crystal; system; functional; remark; apparent activation energy relative to the separated neutral site and gas-phase H2O [eV]
regular Al-O bond near the interface of Al2O3 on Al0.25Ga0.75N(0001); 1.6 Å into the amorphous Al2O3 from interface 1, the Ga face, (0001), of Al0.25Ga0.75N against Al2O3, total charge 0, reaction: among the atoms of Al-O + H2O, a step that breaks Ga-O, O-Al, O-Al, Al-O and O-H and forms Ga-O, Al-O, O-H, O-Al, Al-O, Al-O and Al-O; r2SCAN+rVV10; "one path at one site in one model; a more direct path may be much lower; more than one step, with one saddle converged; not checked against measurements"; 1.73
near-interface O vacancy in Si4O5N2/Si(001); 4.7 Å into the amorphous Si4O5N2 from interface 1, total charge 0, reaction: among the atoms of Si-Si + H2O, a step that breaks O-H and forms Si-H; RPBE; "one path at one site in one model; a more direct path may be much lower; may include a change elsewhere in the stack; not checked against measurements"; 0.89
a regular Zn-O bond near the interface of amorphous HfO2 on amorphous InGaZn4O7; 0.2 Å into the amorphous HfO2 from interface 1, total charge 0, reaction: among the atoms of Zn-O + H2O, a step that breaks O-Hf and O-H and forms Ga-O, Zn-O, Zn-O, O-Hf and O-H; r²SCAN; "one path at one site in one model; a more direct path may be much lower; not checked against measurements"; 0.49
single oxygen vacancy near the interface between (100)-oriented orthorhombic Hf0.5Zr0.5O2 and the amorphous SiO2 beneath it; 5.0 Å into the amorphous SiO2 from interface 1, total charge 0, reaction: Si-Si + H2O → Si-OH + H-Si; r²SCAN; "one path at one site in one model; may include a change elsewhere in the stack; not checked against measurements"; 0.89